DFT results

polar orthorhombic Hf0.5Zr0.5O2 (space group 29) with cation-site Sr at 3.12% and compensating O vacancies on 1.56% of the O sublattice, (111) film, in-plane biaxial strain -3%, a single quasi-random Zr16Hf15SrO63 configuration
functional: DFT (LDA)
remark: not checked against measurements
cell parameter a: 5.141 Å
b: 4.954 Å
unit-cell parameter c: 4.988 Å

(010) surface of fluorinated β-Ga2O3, 11.6 F atoms/nm², ligand transfer F* + SiCl4 → Cl* + SiFCl3, which hands Cl to a top Ga atom (originally bonded to 3 F and 2 O; already with 1 Cl in place of as many F), lateral cell area of 1.37 nm²
functional: RPBE//r²SCAN+rVV10
remark: not checked against measurements; the surface is metastable, as it has a lower form
reactant adsorption energy before reaction (negative means binding): 0.66 eV
reaction energy from the separated reactants to the separated products: -0.37 eV
reaction energy from the separated reactants to the adsorbed products, before desorption: 0.15 eV
product desorption energy: -0.52 eV

dissociation of gaseous RuF2(NH2)⁺ into RuF(NH2) and F⁺
functional: ωB97M-V//ωB97X-D3(BJ)
remark: not checked against measurements
dissociation energy at 0 K: 12.46 eV

H2O adsorbed on GaAs(100)-(2×2), ending in As dimers with one H each, coverage 0.78 per nm², intact
functional: ωB97M-V//r²SCAN+rVV10
remark: not checked against measurements
E_ads (negative for stable adsorption): -0.38 eV

bare Si(001) slab with the (2×1) reconstruction, band of the Si-H stretch of SiH2 bonded to C and Ge (2 modes per cell) at the reacting site after the step SiH3CH3(g) → SiH2CH3* + H* (at the two atoms of one dimer (bare Si and bare Ge)), lateral cell size 2.4 nm²
functional: r²SCAN+rVV10
remark: the product may have lower forms
avg. bond length (stretching bonds): 1.487 Å
k∥ (Cartesian, interatomic, along the bond): 16.4 eV/Å²

P42/nmc-phase ZrO2 whose cation sites are 6.25% Al and whose O sites are 1.56% vacant, the vacancies compensating the dopant, epitaxially strained to the (111) plane of the polar phase at +2% biaxial strain, in its own lowest-energy orientation, single Zr30Al2O63 SQS
functional: DFT (r2SCAN)
remark: not checked against measurements; the tetragonal cell is distorted, and is tetragonal only on average
average ion-clamped dielectric constant ε∞: 4.89

one additional O atom incorporated in an amorphous Mo2C matrix, one simulated sample, most stable site, local environment of Mo at 2.03, 2.05, 2.09 and 2.10 Å, neglecting zero-point motion
functional: DFT (r2SCAN)
remark: not checked against measurements; a learned potential made the glass
dissolution energy per atom from gaseous triplet O2 at the most stable site: -2.71 eV

polar orthorhombic (Pca21) ZrO2 with Y on 3.12% of the cation sites, Ga on 3.12% of the cation sites and compensating vacancies on 1.56% of the O sites, stress-free, one quasi-random Zr30YGaO63 cell, uniform polarization reversal with oxygen crossing the cation planes, through Pbcm
functional: DFT (LDA)
remark: the same calculation in r2SCAN+rVV10 missed its lab check; real films switch at far lower fields
intrinsic coercive field for forward switching, from the steepest slope of the energy path: 14.7 MV/cm
Ec,int from the path's maximum slope, backward direction: 14.0 MV/cm